Within r2SCAN with half a core hole, an O atom (neighbours Ga at 1.80 Å (which has 3 O), Zn at 2.20 Å (5 O), In at 2.22 Å (5 O), In at 2.40 Å (6 O); 2.51 Å from the defect) at an O vacancy (charge +2; the missing O was bonded to 2 In, 1 Ga and 1 Zn; nearest metals Ga at 2.2 Å, In at 2.3 Å, In at 2.6 Å, Zn at 3.7 Å and Zn at 3.7 Å) in a-InGaZnO4 (low density, 5.53 g/cc) (spectral broadening 1 eV, measured ZnO peak used as the energy calibration standard) (remark: such values missed their lab check; a learned potential made the glass; includes a lasting rearrangement of the glass) is found to have an onset of the O K-edge absorption (where the cross-section reaches 0.25 Mb) of 531.24 eV, a centroid of the O K-edge absorption (over 528 to 548 eV) of 538.18 eV, a peak energy of the O K-edge absorption (1st of 3 peaks) of 533.1 eV, a peak energy of the O K-edge absorption (2nd of 3 peaks) of 535.1 eV and a peak energy of the O K-edge absorption (3rd of 3 peaks) of 539.3 eV.
An O atom (neighbours Ga at 1.77 Å (which has 4 O), Ga at 1.80 Å (5 O)) in glassy Ga2O3 (defect-free quenched configuration #4, spectral broadening 1 eV, measured ZnO peak used as the energy calibration standard) was studied in r2SCAN with half a core hole (remark: such values missed their lab check; a learned potential made the glass), where its onset of the O K-edge absorption (where the cross-section reaches 0.25 Mb) equals 532.13 eV, its centroid of the O K-edge absorption (over 528 to 548 eV) equals 539.01 eV, its peak energy of the O K-edge absorption (1st of 2 peaks) equals 534.2 eV and its peak energy of the O K-edge absorption (2nd of 2 peaks) equals 539.3 eV.
Within r2SCAN with a full core hole, an O atom (of a hydroxyl; neighbours Zn at 1.98 Å (which has 4 O), In at 2.17 Å (5 O), Zn at 2.33 Å (5 O); H at 0.996 Å; 1.0 Å from the defect) at interstitial H (charge +1; as a hydroxyl; nearest metals Zn at 2.5 Å, In at 2.6 Å, Zn at 2.6 Å, Zn at 2.6 Å and Zn at 2.6 Å) in a-InZnO (In:Zn = 1:3) (spectral broadening 1 eV, measured ZnO peak used as the energy calibration standard) (remark: such values missed their lab check; a learned potential made the glass) is found to have an onset of the O K-edge absorption (where the cross-section reaches 0.25 Mb) of 533.50 eV, a centroid of the O K-edge absorption (over 528 to 548 eV) of 539.34 eV, a peak energy of the O K-edge absorption (1st of 2 peaks) of 535.1 eV and a peak energy of the O K-edge absorption (2nd of 2 peaks) of 539.0 eV.
An O atom (neighbours Ga at 1.84 Å (which has 4 O), Zn at 2.19 Å (4 O), In at 2.26 Å (5 O), In at 2.35 Å (5 O); 2.91 Å from the defect) at an O vacancy (charge 0; the missing O was bonded to 2 In, 1 Ga and 1 Zn; nearest metals Ga at 1.7 Å, In at 2.0 Å, In at 2.2 Å, Zn at 2.2 Å and Zn at 3.1 Å) in amorphous In-Ga-Zn oxide (In:Ga:Zn = 2:1:1) (1 eV broadening, energy scale calibrated to ZnO's measured peak) was studied in r2SCAN with a full core hole (remark: such values missed their lab check; a learned potential made the glass; it may ionize in a larger cell), where its onset of the O K-edge absorption (where the cross-section reaches 0.25 Mb) equals 531.48 eV, its centroid of the O K-edge absorption (over 528 to 548 eV) equals 538.25 eV, its peak energy of the O K-edge absorption (1st of 2 peaks) equals 533.8 eV and its peak energy of the O K-edge absorption (2nd of 2 peaks) equals 539.3 eV.
An O atom (neighbours Ga at 1.84 Å (which has 4 O), Ga at 1.84 Å (4 O), Zn at 2.00 Å (4 O)) in amorphous In-Ga-Zn-O (In:Ga:Zn = 1:3:2) (defect-free, quenched sample 1, rearranged to a lower-energy structure, broadened by 1 eV, energy axis aligned to the experimental ZnO peak) was studied in r2SCAN with half a core hole (remark: such values missed their lab check; a learned potential made the glass), where its onset of the O K-edge absorption (where the cross-section reaches 0.25 Mb) equals 532.74 eV, its centroid of the O K-edge absorption (over 528 to 548 eV) equals 539.09 eV and its peak energy of the O K-edge absorption (the only peak) equals 537.1 eV.
Within LAK with a full core hole on r2SCAN geometries, an O atom (neighbours Ga at 1.82 Å (which has 5 O), Zn at 1.87 Å (4 O), Zn at 1.95 Å (5 O)) in amorphous In-Ga-Zn-O (In:Ga:Zn = 2:1:2) (defect-free quenched configuration #2, spectral broadening 1 eV, measured ZnO peak used as the energy calibration standard) (remark: such values missed their lab check; a learned potential made the glass) is found to have an onset of the O K-edge absorption (where the cross-section reaches 0.25 Mb) of 532.04 eV, a centroid of the O K-edge absorption (over 528 to 548 eV) of 538.67 eV, a peak energy of the O K-edge absorption (1st of 4 peaks) of 534.5 eV, a peak energy of the O K-edge absorption (2nd of 4 peaks) of 537.0 eV, a peak energy of the O K-edge absorption (3rd of 4 peaks) of 541.2 eV and a peak energy of the O K-edge absorption (4th of 4 peaks) of 544.6 eV.
An O atom (of a hydroxyl; neighbours In at 2.18 Å (which has 6 O), In at 2.21 Å (5 O), In at 2.24 Å (6 O); H at 0.988 Å; 0.99 Å from the defect) at interstitial H (charge +1; as a hydroxyl; nearest metals In at 2.5 Å, In at 2.6 Å, In at 2.8 Å, In at 2.9 Å and In at 2.9 Å) in a-InGaO (In:Ga = 3:1) (spectral broadening 1 eV, measured ZnO peak used as the energy calibration standard) was studied in r2SCAN with half a core hole (remark: such values missed their lab check; a learned potential made the glass), where its onset of the O K-edge absorption (where the cross-section reaches 0.25 Mb) equals 533.46 eV, its centroid of the O K-edge absorption (over 528 to 548 eV) equals 540.01 eV, its peak energy of the O K-edge absorption (1st of 2 peaks) equals 535.4 eV and its peak energy of the O K-edge absorption (2nd of 2 peaks) equals 540.4 eV.
Within r2SCAN with a full core hole, an O atom (neighbours Zn at 1.93 Å (which has 4 O), Zn at 1.95 Å (4 O), Zn at 2.02 Å (4 O), Zn at 2.07 Å (4 O)) in amorphous In-Ga-Zn oxide (In:Ga:Zn = 1:1:4) (defect-free, quenched sample 2, rearranged to a lower form, 1 eV broadening, energy scale calibrated to ZnO's measured peak) (remark: such values missed their lab check; a learned potential made the glass) is found to have an onset of the O K-edge absorption (where the cross-section reaches 0.25 Mb) of 532.34 eV, a centroid of the O K-edge absorption (over 528 to 548 eV) of 538.70 eV, a peak energy of the O K-edge absorption (1st of 3 peaks) of 533.9 eV, a peak energy of the O K-edge absorption (2nd of 3 peaks) of 536.4 eV and a peak energy of the O K-edge absorption (3rd of 3 peaks) of 542.1 eV.
An O atom (neighbours Ga at 1.85 Å (which has 4 O), In at 2.19 Å (6 O), In at 2.28 Å (6 O), In at 2.36 Å (6 O)) in amorphous In-Ga-Zn-O (In:Ga:Zn = 3:1:2) (defect-free quenched configuration #3, spectral broadening 1 eV, measured ZnO peak used as the energy calibration standard) was studied in r2SCAN with half a core hole (remark: such values missed their lab check; a learned potential made the glass), where its onset of the O K-edge absorption (where the cross-section reaches 0.25 Mb) equals 531.94 eV, its centroid of the O K-edge absorption (over 528 to 548 eV) equals 538.65 eV, its peak energy of the O K-edge absorption (1st of 4 peaks) equals 534.0 eV, its peak energy of the O K-edge absorption (2nd of 4 peaks) equals 537.2 eV, its peak energy of the O K-edge absorption (3rd of 4 peaks) equals 540.3 eV and its peak energy of the O K-edge absorption (4th of 4 peaks) equals 547.1 eV.
An O atom (neighbours In at 2.05 Å (which has 6 O), In at 2.11 Å (6 O), In at 2.15 Å (6 O)) in amorphous In-Ga-Zn-O (In:Ga:Zn = 4:1:1) (defect-free quenched configuration #4, spectral broadening 1 eV, measured ZnO peak used as the energy calibration standard) was studied in r2SCAN with a full core hole (remark: such values missed their lab check; a learned potential made the glass), where its onset of the O K-edge absorption (where the cross-section reaches 0.25 Mb) equals 530.93 eV, its centroid of the O K-edge absorption (over 528 to 548 eV) equals 538.22 eV, its peak energy of the O K-edge absorption (1st of 4 peaks) equals 532.9 eV, its peak energy of the O K-edge absorption (2nd of 4 peaks) equals 536.6 eV, its peak energy of the O K-edge absorption (3rd of 4 peaks) equals 539.5 eV and its peak energy of the O K-edge absorption (4th of 4 peaks) equals 542.8 eV.
Within r2SCAN with a full core hole, an O atom (neighbours In at 2.12 Å (which has 6 O), In at 2.12 Å (6 O), In at 2.13 Å (6 O)) in glassy In2O3 (defect-free quenched configuration #4, spectral broadening 1 eV, measured ZnO peak used as the energy calibration standard) (remark: such values missed their lab check; a learned potential made the glass) is found to have an onset of the O K-edge absorption (where the cross-section reaches 0.25 Mb) of 531.13 eV, a centroid of the O K-edge absorption (over 528 to 548 eV) of 537.80 eV, a peak energy of the O K-edge absorption (1st of 3 peaks) of 533.2 eV, a peak energy of the O K-edge absorption (2nd of 3 peaks) of 536.1 eV and a peak energy of the O K-edge absorption (3rd of 3 peaks) of 538.3 eV.
An O atom (of a hydroxyl; neighbours In at 2.13 Å (which has 6 O), In at 2.25 Å (6 O), In at 2.34 Å (6 O); H at 1.008 Å; 1.01 Å from the defect) at interstitial H (charge +1; as a hydroxyl; nearest metals Zn at 2.2 Å, In at 2.6 Å, In at 2.7 Å, In at 2.8 Å and In at 2.9 Å) in amorphous In-Ga-Zn-O (In:Ga:Zn = 10:1:1) (spectral broadening 1 eV, measured ZnO peak used as the energy calibration standard) was studied in LAK with a full core hole on r2SCAN geometries (remark: such values missed their lab check; a learned potential made the glass), where its onset of the O K-edge absorption (where the cross-section reaches 0.25 Mb) equals 533.27 eV, its centroid of the O K-edge absorption (over 528 to 548 eV) equals 539.64 eV, its peak energy of the O K-edge absorption (1st of 2 peaks) equals 534.9 eV and its peak energy of the O K-edge absorption (2nd of 2 peaks) equals 540.0 eV.
An O atom (neighbours Ga at 1.77 Å (which has 4 O), Zn at 2.01 Å (5 O), In at 2.06 Å (6 O)) in amorphous In-Ga-Zn-O (In:Ga:Zn = 1:2:1) (defect-free quenched configuration #4, spectral broadening 1 eV, measured ZnO peak used as the energy calibration standard) was studied in r2SCAN with a full core hole (remark: such values missed their lab check; a learned potential made the glass), where its onset of the O K-edge absorption (where the cross-section reaches 0.25 Mb) equals 531.98 eV, its centroid of the O K-edge absorption (over 528 to 548 eV) equals 538.60 eV, its peak energy of the O K-edge absorption (1st of 5 peaks) equals 533.7 eV, its peak energy of the O K-edge absorption (2nd of 5 peaks) equals 535.1 eV, its peak energy of the O K-edge absorption (3rd of 5 peaks) equals 539.2 eV and its peak energy of the O K-edge absorption (4th of 5 peaks) equals 542.3 eV.
Within r2SCAN with half a core hole, an O atom (neighbours Ga at 1.85 Å (which has 3 O), Zn at 1.99 Å (4 O), In at 2.17 Å (5 O); 2.41 Å from the defect) at an O vacancy (charge 0; the missing O was bonded to 1 In, 2 Ga and 1 Zn; nearest metals Ga at 1.7 Å, Ga at 1.7 Å, Zn at 1.8 Å, In at 2.7 Å and Ga at 3.2 Å) in amorphous In-Ga-Zn oxide (In:Ga:Zn = 1:3:6) (1 eV broadening, energy scale calibrated to ZnO's measured peak) (remark: such values missed their lab check; a learned potential made the glass) is found to have an onset of the O K-edge absorption (where the cross-section reaches 0.25 Mb) of 531.17 eV, a centroid of the O K-edge absorption (over 528 to 548 eV) of 538.54 eV, a peak energy of the O K-edge absorption (1st of 2 peaks) of 534.8 eV and a peak energy of the O K-edge absorption (2nd of 2 peaks) of 540.6 eV.
An O atom (neighbours Zn at 1.91 Å (which has 4 O), Zn at 1.95 Å (4 O), Zn at 1.96 Å (5 O), Zn at 2.34 Å (5 O)) in amorphous In-Ga-Zn-O (In:Ga:Zn = 5:1:6) (defect-free quenched configuration #1, spectral broadening 1 eV, measured ZnO peak used as the energy calibration standard) was studied in r2SCAN with half a core hole (remark: such values missed their lab check; a learned potential made the glass), where its onset of the O K-edge absorption (where the cross-section reaches 0.25 Mb) equals 531.61 eV, its centroid of the O K-edge absorption (over 528 to 548 eV) equals 538.82 eV, its peak energy of the O K-edge absorption (1st of 2 peaks) equals 534.6 eV and its peak energy of the O K-edge absorption (2nd of 2 peaks) equals 545.5 eV.
Within LAK with a full core hole on r2SCAN geometries, an O atom (neighbours Ga at 1.88 Å (which has 5 O), In at 2.15 Å (5 O), In at 2.16 Å (5 O), In at 2.33 Å (7 O)) in amorphous In-Ga oxide (In:Ga = 1:1) (defect-free, quenched sample 1, 1 eV broadening, energy scale calibrated to ZnO's measured peak) (remark: such values missed their lab check; a learned potential made the glass) is found to have an onset of the O K-edge absorption (where the cross-section reaches 0.25 Mb) of 532.08 eV, a centroid of the O K-edge absorption (over 528 to 548 eV) of 538.62 eV, a peak energy of the O K-edge absorption (1st of 3 peaks) of 534.2 eV, a peak energy of the O K-edge absorption (2nd of 3 peaks) of 537.4 eV and a peak energy of the O K-edge absorption (3rd of 3 peaks) of 541.4 eV.
Within r2SCAN with a full core hole, an O atom (neighbours In at 2.07 Å (which has 5 O), In at 2.07 Å (5 O), In at 2.08 Å (6 O)) in amorphous In-Ga-Zn-O (In:Ga:Zn = 3:1:1) (defect-free quenched configuration #2, spectral broadening 1 eV, measured ZnO peak used as the energy calibration standard) (remark: such values missed their lab check; a learned potential made the glass) is found to have an onset of the O K-edge absorption (where the cross-section reaches 0.25 Mb) of 531.30 eV, a centroid of the O K-edge absorption (over 528 to 548 eV) of 538.36 eV, a peak energy of the O K-edge absorption (1st of 2 peaks) of 532.7 eV and a peak energy of the O K-edge absorption (2nd of 2 peaks) of 539.5 eV.
Within r2SCAN with a full core hole, an O atom (neighbours Zn at 1.93 Å (which has 5 O), Zn at 1.98 Å (4 O), Zn at 2.01 Å (4 O), In at 2.25 Å (6 O)) in a-InZnO (In:Zn = 1:1) (defect-free quenched configuration #3, spectral broadening 1 eV, measured ZnO peak used as the energy calibration standard) (remark: such values missed their lab check; a learned potential made the glass) is found to have an onset of the O K-edge absorption (where the cross-section reaches 0.25 Mb) of 531.94 eV, a centroid of the O K-edge absorption (over 528 to 548 eV) of 538.52 eV, a peak energy of the O K-edge absorption (1st of 3 peaks) of 534.1 eV, a peak energy of the O K-edge absorption (2nd of 3 peaks) of 537.5 eV and a peak energy of the O K-edge absorption (3rd of 3 peaks) of 547.3 eV.
An O atom (neighbours Ga at 1.90 Å (which has 3 O), In at 2.07 Å (5 O), In at 2.33 Å (6 O), In at 2.40 Å (5 O); 2.42 Å from the defect) at an O vacancy (charge 0; the missing O was bonded to 2 In and 1 Ga; nearest metals Ga at 1.6 Å, In at 1.8 Å, In at 1.9 Å, In at 3.1 Å and Ga at 3.3 Å) in amorphous In-Ga-Zn-O (In:Ga:Zn = 4:2:3) (spectral broadening 1 eV, measured ZnO peak used as the energy calibration standard) was studied in r2SCAN with half a core hole (remark: such values missed their lab check; a learned potential made the glass), where its onset of the O K-edge absorption (where the cross-section reaches 0.25 Mb) equals 531.44 eV, its centroid of the O K-edge absorption (over 528 to 548 eV) equals 538.40 eV, its peak energy of the O K-edge absorption (1st of 4 peaks) equals 533.1 eV, its peak energy of the O K-edge absorption (2nd of 4 peaks) equals 536.8 eV, its peak energy of the O K-edge absorption (3rd of 4 peaks) equals 538.5 eV and its peak energy of the O K-edge absorption (4th of 4 peaks) equals 543.9 eV.
An O atom (neighbours Ga at 1.83 Å (which has 4 O), Ga at 1.84 Å (4 O), In at 2.21 Å (6 O)) in amorphous In-Ga-Zn-O (In:Ga:Zn = 1:1:2) (defect-free quenched configuration #1, spectral broadening 1 eV, measured ZnO peak used as the energy calibration standard) was studied in LAK with a full core hole on r2SCAN geometries (remark: such values missed their lab check; a learned potential made the glass), where its onset of the O K-edge absorption (where the cross-section reaches 0.25 Mb) equals 532.39 eV, its centroid of the O K-edge absorption (over 528 to 548 eV) equals 538.47 eV, its peak energy of the O K-edge absorption (1st of 2 peaks) equals 535.3 eV and its peak energy of the O K-edge absorption (2nd of 2 peaks) equals 539.7 eV.